* O-vacancy defect in a-In-Ga-Zn-O of metal composition In:Ga:Zn = 2:1:3 (atomic), O coordination 2 In + 1 Zn, mean of 4 sites, Fermi level at E_C, versus ½O2: HSE06 (remark: a learned potential made the glass; not checked against measurements; some of its traps are shallow in r2SCAN, and may ionise in a larger cell) formation energy in charge state 0 3.23 eV
* glassy Si2N2O, reaction Si-N + NH3 → Si-NH2 + H-N of one molecule with one Si-N bond, TS, one site selected for low E_TS: d(Si–N) = 1.79 Å, CN(attacked Si) = 4 N, CN(leaving N) = 3 Si, angles to the bond 93° and 156°: r2SCAN+rVV10 (remark: a learned potential made the glass) imaginary vibrational frequency with the remaining glass atoms frozen 378 cm-1, internuclear distance r between the attacked silicon and the leaving nitrogen 2.68 Å, Si···N separation of the attacked centre and the guest molecule's N 1.82 Å, r(N_mol···H_transferred) 1.16 Å, interatomic distance between the departing N and the migrating H 1.41 Å
* amorphous SiO2 with 4.1 OH per nm², reaction [C2H3O2]* + Ti(NMe2)4 → NMe2* + [C2H3O2]Ti(NMe2)3 (Ti(NMe2)4 = tetrakis(dimethylamido)titanium) at a full inhibitor layer of acetic acid (bound by AcOH + OH* → C2H3O2* + H2O; 3.4 per nm²), less one molecule per cell,, 1.45 nm² cell, gas at 10 Pa: transition-state theory on r2SCAN+rVV10 (remark: not checked against measurements; an unconfirmed saddle; one patch of a glass that a learned potential made; the separated products may be too high; the slab has a lower form; with estimated vibrations) log10(net TOF / s⁻¹) at 150 °C, without competing reactions -6.5, log10(net TOF / s⁻¹) at 250 °C, without competing reactions -6.5, log10(net TOF / s⁻¹) at 350 °C, without competing reactions -6.5
* alpha-Si3N4 [P31c], Mn on Si's site, on the 6c site with 4 N neighbours at a mean 1.74 Å: r2SCAN with HSE06 band edges (remark: such peaks were too low in GaN; this method missed its lab check on levels) E_em (radiative h⁺ capture, initial charge -2) 2.90 eV
* *Al(CH3)2F → *Al(CH3)2 + *F on Al3Ti(110) (Al-terminated): harmonic transition-state theory on r2SCAN+rVV10//rev-vdW-DF2 (remark: the same calculation in rev-vdW-DF2 missed its lab check on barriers; further bonds break past the saddle) log10 of the forward rate coefficient in s⁻¹ at 200 °C 5.4, log10 of the forward rate coefficient in s⁻¹ at 300 °C 6.7, log10 of the forward rate coefficient in s⁻¹ at 400 °C 7.6, lg(k_rev/s⁻¹) at 300 °C, site-normalised, unit coverages 10.3, log₁₀ of the surface reaction probability per collision from the gas phase at 300 °C 0.0
* amorphous multicomponent oxide with In, Ga and Zn cations in a mole ratio of 4:2:3, O atom (bonded to 3 In and 1 Zn; 3.31 Å from the defect) at interstitial H (charge +1; as a hydroxyl; nearest metals In at 2.6 Å, In at 2.7 Å, Zn at 2.9 Å, In at 3.2 Å and In at 3.3 Å): HSE06 on r2SCAN geometries (remark: such values missed their lab check; a learned potential made the glass) NQCC C_Q for ¹⁷O 2.49 MHz
* CHF2CH2 + H⁺ + 2e⁻ channel in the electron ionization of gas-phase CH3CHF2, parent molecule: 1,1-difluoroethane: r2SCAN-D4//ωB97X-D3(BJ) E_th (thermochemical, 0 K) 17.83 eV
* non-crystalline InGaZnO4, O atom (bonded to 2 In and 1 Ga; 3.77 Å from the defect) at an O vacancy holding one H (charge -1; as H on metal; the missing O was bonded to 2 Ga and 1 Zn; nearest metals Zn at 1.6 Å, Ga at 1.8 Å, Ga at 1.9 Å, Zn at 3.2 Å and In at 3.3 Å): r2SCAN (remark: such values missed their lab check; a learned potential made the glass; it may ionize in a larger cell; metals trap two of the electrons, and in HSE06 such forms are almost never as stable as charge +1) NQCC C_Q for ¹⁷O 5.06 MHz, quadrupole asymmetry parameter η 0.46